Simulation summary

We ran CCSD(T)//PBE0-D3(BJ) on the gas-phase reaction WF6 + H2 → WHF5 + HF (remark: not checked against measurements) and found that its reaction enthalpy at 298 K is 159.5 kJ/mol.

When the oxidative addition Co(CH2CHCH2)(CO)2(g) + SiH4(g) → CoH(CH2CHCH2)(SiH3)(CO)2(g) is calculated with PBE0-D3(BJ)//ωB97X-D3(BJ) (remark: the same calculation in ωB97M-V missed its lab check on transition metals' reaction enthalpies; the bond is only partly broken in the product), the enthalpy of reaction at 298 K is -31.1 kJ/mol.

When the gas-phase reaction Al(CH3CH(CH2)CH3)2Br → Al(CH3CH(CH2)CH3)2 + Br is calculated with ωB97M(2)//PBE0-D3(BJ) (remark: not checked against measurements), the reaction enthalpy at 298 K is 449.8 kJ/mol.

We ran CCSD(T)//PBE0-D3(BJ) on the gas-phase reaction YBr3 + H2O → YBr2(OH) + HBr (remark: not checked against measurements) and found that its reaction enthalpy at 298 K is 38.6 kJ/mol.

When the gas-phase reaction Si(CH3)3(OCH3) + Si(OOH)(OSiH3)3 → Si(CH3)3(OOSi(OSiH3)3) + CH3OH (second reactant: a molecular model of a hydroperoxide; surface modeled: silica) is calculated with r²SCAN-D4//ωB97X-D3(BJ) (remark: not checked against measurements), the enthalpy of reaction at 298 K is -11.4 kJ/mol.

When the gas-phase reaction Pt(MeCp)Me3 + H2O → Pt(MeCp)Me2(OH) + CH4 is calculated with PBE0-D3(BJ) (remark: not checked against measurements), the reaction enthalpy at 298 K is 30.4 kJ/mol and the entropy of reaction, ΔS_rxn (T = 298 K, P = 1 bar) is -13 J/(mol K).

When the gas-phase reaction ZrBr4 + H2O → ZrBr3(OH) + HBr is calculated with CCSD(T)//PBE0-D3(BJ) (remark: not checked against measurements), the reaction enthalpy at 298 K is 15.9 kJ/mol.

We ran CCSD(T)//PBE0-D3(BJ) on the gas-phase reaction Ru(CH2CHCHCH2)(PhEt) → Ru(PhEt) + CH2CHCHCH2 (PhEt: ethylbenzene) (remark: not checked against measurements) and found that its reaction enthalpy at 298 K is 376.1 kJ/mol.